Calculated properties

| compound | symmetry | case | method | remark | result |
|---|---|---|---|---|---|
| beta-N4Si3 | - | interstitial Na atom, charge state +1, free-carrier scattering neglected, defect concentration 1 × 10²⁰ cm⁻³, directionally averaged | HSE06 (partly with r2SCAN force constants) + T-matrix and Boltzmann transport | the same calculation in r2SCAN missed its lab check on dopants that give free carriers; the defect's scattering is probably a little low; this method makes the pure crystal's conductivity far too high; rough, as an atom is too loosely held to be harmonic | defect-induced thermal resistivity at 300 K 1.8 m K/kW |
| amorphous In2O3 | - | O atom (bonded to 4 In; 2.62 Å from the defect) at an O vacancy (charge +2; the missing O was bonded to 4 In; nearest metals In at 2.5 Å, In at 2.5 Å, In at 2.5 Å, In at 2.7 Å and In at 3.5 Å) | HSE06 on r2SCAN geometries | such values missed their lab check; a learned potential made the glass; the sign means little, as η is near 1 | ¹⁷O NMR quadrupolar coupling parameter C_Q -1.49 MHz |
| CH3NCH2 adsorbate on Ni2Al3(10-11), Al-terminated | - | - | optB88-vdW//rev-vdW-DF2 | the same calculation in rev-vdW-DF2 missed its lab check on binding energies | harmonic Gibbs free energy of adsorption at 10 Pa and 200 °C -1.23 eV; harmonic Gibbs free energy of adsorption at 10 Pa and 300 °C -0.95 eV; harmonic Gibbs free energy of adsorption at 10 Pa and 400 °C -0.67 eV |
| alpha-cristobalite SiO2 (101) surface, single silanol coverage 4.9 /nm² | - | reaction O-Hf(NEt2)3* + H → O-Hf(NEt2)2* + HNEt2 (ligand's removal by a hydrogen atom; following O-H* + Hf(NEt2)4 → O-Hf(NEt2)3* + HNEt2; the grafted Hf is bonded to one O and one OH of the surface), surface supercell of 1.63 nm² | HSE06-D3(BJ)//r2SCAN+rVV10 | not checked against measurements; a lower path may exist | E_act, measured from the start of the reaction coordinate 0.46 eV; apparent barrier referenced to separated reactants 0.43 eV; reverse activation energy from the adsorbed products 1.00 eV; overall reaction barrier, maximum energy rise from any state to a subsequent state, including product desorption 0.59 eV |
| short-circuited capacitor of wurtzite Al0.67Sc0.33N (0001) between a Pt(111) bottom electrode and an Au(111) top electrode | - | 8 cation planes thick, ordered alloy with zigzag chains of the rarer cation, fcc Pt and fcc Au strained to fit the film, abrupt single-domain model, polarized away from the top interface | PBEsol on r2SCAN+rVV10 geometries | not checked against measurements | electric field across the film thickness (negative when opposing the polarisation) -0.9 MV/cm |
| threefold-coordinated O with a dangling bond (bonded to three Hf) near the a-HfO2/monolayer-MoS2 interface | - | 1.4 Å into the amorphous HfO2 from interface 2, total charge 0, reaction: O-H + H′2 → O-H′ + HH′ | r2SCAN+rVV10 + transition-state theory with a kT/h prefactor | one path at one site in one model; more than one step, with one saddle converged; not checked against measurements | log10(k_f/s⁻¹) with zero-point energy correction at 125 °C 0.9; log10(k_f/s⁻¹) with zero-point energy correction at 400 °C 6.1; log10 k_−1 (k_−1 in s⁻¹, reverse step, ZPE-corrected) at 125 °C 0.9; log10 k_−1 (k_−1 in s⁻¹, reverse step, ZPE-corrected) at 400 °C 6.1 |
| bare GaN(10-10) | - | ordered monolayer of the carboxylic acid C12H24O2 (R-COOH → RCOO* + H*, R = undecyl, H* on a surface anion), 4.06 molecules per nm², 2 per cell | BEEF-vdW on rev-vdW-DF2 geometries | not checked against measurements | energy change per molecule on reaction of the gas with the uncoated surface (negative if energy is released) -3.58 eV |
| pristine Al(100) | - | recoil ejection of Al from the surface, Al launched straight out along the surface normal, 12×Al-Al bonds, 2.03 Å under the highest atom, A = 1.27 nm², T = 0 K | r2SCAN+rVV10 on r2SCAN geometries | the same calculation in r2SCAN missed its lab check on differences between elements' cohesive energies; not converged with the k-mesh | neutral Al removal energy at frozen geometry 5.04 eV |
| amorphous In-Ga-Zn oxide (In:Ga:Zn = 5:1:6) | - | O atom (neighbours Zn at 1.96 Å (which has 5 O), Zn at 1.98 Å (3 O), Zn at 1.99 Å (5 O), Zn at 2.30 Å (5 O), Zn at 2.44 Å (5 O); 3.79 Å from the defect) at an O vacancy holding one H (charge -1; as H on metal; the missing O was bonded to 2 In and 2 Zn; nearest metals Zn at 2.0 Å, In at 2.0 Å, Zn at 2.2 Å, In at 2.4 Å and Zn at 3.1 Å) | LAK ΔSCF on r2SCAN geometries | not checked against measurements; a learned potential made the glass; it may ionize in a larger cell; metals trap two of the electrons, and in HSE06 such forms are almost never as stable as charge +1; without the cell's charged background, about 0.2 eV higher per unit of positive charge | E_B(O 1s) − ⟨E_B(O 1s, defect-free film)⟩ -1.14 eV |
| third intermediate in the cleavage of the Si-O linkage of the Si(OSiH3)F2-OSiH3 SiO2 cluster by F⁻ in aqueous solution | - | 4 further explicit waters, etchant at 1 mol/L, associative path; at this point: adduct | B3LYP-D4/C-PCM | - | interatomic distance r(Si-O) for the bond to the departing group 1.949 angstrom |
| bare (010)-oriented β-Ga2O3 surface | - | surface O atom (bonded to Ga, and to Si of the adsorbate; 0.3 Å above the adsorbate-free surface's top heavy atom) beside reacted SiHCl3 (split into Cl2HSi (on Ga and O) and Cl (on Ga)), at a coverage of 0.73/nm² | HSE06 ΔSCF on r2SCAN+rVV10 geometries | its lab check passed, but had no case like this; the surface is metastable, as it has a lower form; other products may be lower | E_B(O 1s) (adsorbate-free surface E_vac = 0, calibrated to one experimental line) 537.98 eV; E_B(O 1s) − E_B(substrate O 1s) 1.68 eV |
| gas-phase dissociative electron attachment e⁻ + AsMe2(NEtMe) → AsMe2 + NEtMe⁻ | - | - | r2SCAN-D4//ωB97X-D3(BJ) | not checked against measurements | thermochemical threshold at 0 K 1.62 eV |
| *Ta(NH)I3 → *Ta(HI)NI2 on ε-TaN(10-11) (N-terminated) | - | - | rev-vdW-DF2 | this method puts whole depositions too far uphill; a pose with a barely broken bond is lower | reaction energy for separately adsorbed reactants and products 0.59 eV |
| oxygen vacancy near the a-La2O3/a-SiO2 interface | - | 4-coordinated site (all La) in amorphous La2O3, 2.9 Å away from interface 2 | r²SCAN | one site in one model; the glass itself may hold the carrier; includes a wider rearrangement of the stack; the carrier is trapped on other atoms nearby; not converged with the cell's size; the same calculation in HSE06 missed its lab check | thermodynamic charge-state transition energy (+1/0) measured from the valence band top of amorphous La2O3 3.64 eV |
| HfO2 | Pca21 | Y on Hf's site next to interstitial H, charge -1, spin 1/2, about C1 symmetry, nucleus: Hf with 7 O at 2.03 to 2.26 Å, 4.35 Å from the atom with the most spin | HSE06 | this charge is never the stable one; the electron may be partly the host's own; the isotropic part lacks core polarization | hafnium-177 hyperfine interaction tensor eigenvalue closest to zero 16.8 MHz; ¹⁷⁷Hf A-tensor eigenvalue of intermediate magnitude 17.1 MHz; largest-magnitude principal value of the ¹⁷⁷Hf hyperfine tensor 19.6 MHz |
| Ti substituting for Si at the (011) twin boundary in MnP-type NiSi | - | 3.01 solute atoms per nm² | PBEsol + Landauer transport | the same calculation in r2SCAN missed its lab check on pure metals' clean boundaries; the solute hardly binds there; the solute's site lies off the boundary plane; the solute changed the boundary's structure; may not be converged | segregation-induced change in GB specific resistance 0.7 fΩ m²; areal resistance 2.48 fΩ m²; R̄ 58.6 %; Landauer conductance divided by cross-sectional area 0.2360 ×10¹⁵ S/m² |
| Si(100)-(2×1) slab with one OH at the same end of every dimer in a row and one H at the opposite end | - | Si atom (in Cl4Si2; bonded to Cl and Si, and to 2 O of the surface) of the adsorbed product of the step O-H* + O-Si(SiCl3)Cl2* → (O)2Si(SiCl3)Cl* + HCl (earlier: Si2Cl6 binds at O-H and loses Cl as HCl; SiCl3 = trichlorosilyl), at a coverage of 0.85/nm² | PBEsol ΔSCF on r2SCAN+rVV10 geometries | its lab check passed, but had no case like this; the surface is metastable, as it has a lower form; the product may have lower forms | E_B(Si 2p3/2) (adsorbate-free surface E_vac = 0, calibrated to one experimental line) 106.66 eV; E_B(Si 2p3/2) − E_B(substrate Si 2p3/2) 2.95 eV |
| amorphous GaZnO_x (Ga/Zn = 5/1) | - | O atom (neighbours Ga at 1.86 Å (which has 4 O), Ga at 1.86 Å (4 O), Ga at 1.90 Å (4 O)), quenched sample no. 7, free of defects, convolved with a 1 eV broadening function, energies calibrated on the observed peak of ZnO | r2SCAN with a full core hole | such values missed their lab check; a learned potential made the glass | oxygen K-edge XAS onset (0.25 Mb cross-section threshold) 533.21 eV; spectral centroid E_c of the oxygen K-edge absorption in the range 528 to 548 eV 538.78 eV; energy of the 1st of 2 peaks in the oxygen K-edge X-ray absorption spectrum 535.2 eV; position of the 2nd of 2 oxygen K-edge absorption peaks 537.5 eV |
| (100) HfF4 with one additional HfF4 unit | - | ligand transfer F* + Sn(acac)2 → acac* + SnF(acac), which hands acac to the added Hf atom (originally bonded to 6 F), cell area 1.52 nm² | r2SCAN+rVV10 | not checked against measurements | most strongly bound state energy found, relative to the isolated reactants -3.13 eV; reaction energy from the strongest-bound state located to the separated products 2.05 eV |
| 4H-CSi | - | defect pair of the Si vacancy and Mg on the Si site, kk configuration on Si sites, total magnetic moment 0 μ_B for q = 0 and 1 μ_B for q = -1, metastable configuration for q = 0 | DD-r2SCAN | the same atoms are lower as another defect; may be a broken-symmetry spin state; from an extrapolated curve; such barriers missed their lab check, and real ones can be far lower | classical barrier to hole trapping by the defect in charge state -1, from configuration-coordinate curves 0.24 eV |
| amorphous indium gallium zinc oxide (In:Ga:Zn = 1:1:4 in atomic ratio) with interstitial oxygen | - | site stable as a peroxide at charge 0, O coordinated by Zn (2.00 Å) and In (2.20 Å), its partner O by Zn (1.97 Å) and Zn (1.99 Å), with E_F at the CBM and the chemical potential taken from ½O2 | HSE06 | a learned potential made the glass; not checked against measurements, and a related check on crystals missed; a single hole may be bound too weakly; one site in one model; includes a lasting rearrangement of the glass; a lower form of another sort isn't counted | energy required to form the defect in charge state -1 0.07 eV |
| one zirconium atom incorporated on the ruthenium sublattice of RuAl at 4.2 Å below the Al/Ru-terminated (110) face | - | - | RPBE on rescaled rev-vdW-DF2 geometries | the same calculation in rev-vdW-DF2 missed its lab check on pure metals | formation energy of substitutional Zr on the Ru site (referenced to the elemental solids) 0.32 eV |
| TiSi | Pnma | Pt on Ti's site, rich limits set by the pure elements or spontaneous vacancies, ignoring other compounds | PBEsol on r2SCAN geometries | not checked against measurements | Pt impurity formation energy in the Ti-rich limit, referenced to bulk Pt 1.89 eV; Pt impurity formation energy in the Si-rich limit, referenced to bulk Pt 0.18 eV |
| A-type La2O3 | - | Sc on the La site, charge -1, spin 1/2, about Cs symmetry, nucleus: La with 7 O at 2.32 to 2.75 Å, 3.98 Å from the atom with the most spin, mean of 2 alike | DD-PBE0 on HSE06 geometries | the cell is far too small for this state | net spin within the atom's Voronoi cell 0.005 electrons |
| second transition state in the aqueous cleavage of the Hf-N bond of Hf(OH)3-NH2 (a cluster model of the oxidised surface of a nitride of Hf) by HF with H3O⁺ | - | 3 further explicit waters, etchant at 1 mol/L, its parts already together, a path on which the metal first binds the new group; at this point: Hf-N breaks | B3LYP-D4/C-PCM | - | magnitude of the imaginary frequency ν‡ 165 cm^-1 |
| theta-Al2O3 | - | Mg on the Al site, charge +1, spin 1, on the Al site with 6 O at a mean 1.93 Å, about Cs symmetry, nucleus: O with 2 Al at 1.73 Å and 1 Mg at 1.94 Å, 2.82 Å from the atom with the most spin | HSE06 | - | atomic p spin population ρ_p (PAW sphere) 0.046 electrons |
| TeZn | F-43m | brittle cleavage parallel to the (100) crystallographic plane, cleaved between atomic layers 1.53 Å apart, one surface Zn-terminated and the other Te-terminated | r²SCAN | - | max. atomic magnetic moment (rigid opening displacement δ = 1.9 Å) 0.18 Bohr magnetons; max. atomic magnetic moment (rigid opening displacement δ = 2.6 Å) 0.20 Bohr magnetons; max. atomic magnetic moment (rigid opening displacement δ = 3.6 Å) 0.22 Bohr magnetons |
| amorphous indium silicon zinc oxide (In:Si:Zn = 3:1:2 in atomic ratio) with interstitial hydrogen | - | 18 potential electron traps sampled, Fermi level at the conduction band bottom | HSE06 (relaxed in HSE06) | a learned potential made the glass; not checked against measurements | percentage of sites whose stable charge state is +1 100 % |
| Ir | Fm-3m | atomic carbon adsorbed on the (111) surface, C adsorbed at the close-packed B step (triangular microfacet) of unreconstructed stepped (332) with 12.5 Å wide terraces, coordinated to 1 edge Ir, one adsorbate every 8.1 Å along the step | PBEsol | not checked against measurements; on a coarse k-mesh; may be a saddle | relative energy ΔE with respect to the preferred site at the step 1.67 eV |
| surface-hydroxylated anatase TiO2(001) (4.7 OH_t/nm²) | - | Ga atom (in C2H6Ga; bonded to 2 C, and to 2 O of the surface) of the adsorbed product of the step O-H* + GaMe3 → O-GaMe2* + CH4, at a coverage of 0.78/nm² | PBEsol ΔSCF on r2SCAN+rVV10 geometries | its lab check passed, but had no case like this; the real surface's full reconstruction is left out; its calibration, in a metal, may not carry over; the product may have lower forms | E_B(Ga 2p3/2) (adsorbate-free surface E_vac = 0, calibrated to one experimental line) 1122.11 eV |
| amorphous oxide with a metal composition of In:Ga:Zn = 1:1:2 | - | Zn atom (bonded to 4 O; 3.64 Å from the defect) at an O vacancy holding one H (charge +1; as H on metal; the missing O was bonded to 2 Ga and 1 Zn; nearest metals Ga at 1.8 Å, Zn at 2.2 Å, Ga at 2.9 Å, Zn at 3.1 Å and Zn at 3.2 Å) | LAK on r2SCAN geometries | such values missed their lab check; a learned potential made the glass; includes a lasting rearrangement of the glass; the sign means little, as η is near 1 | zinc-67 quadrupolar coupling C_Q 9.2 MHz |
| gas-phase ligand exchange B(CH3)3 + Si(CH3)3(N(CH3)2) → B(CH3)2(N(CH3)2) + Si(CH3)4 | - | - | r2SCAN-D4//ωB97X-D3(BJ) | not checked against measurements | enthalpy of reaction at 298 K -72.9 kJ/mol |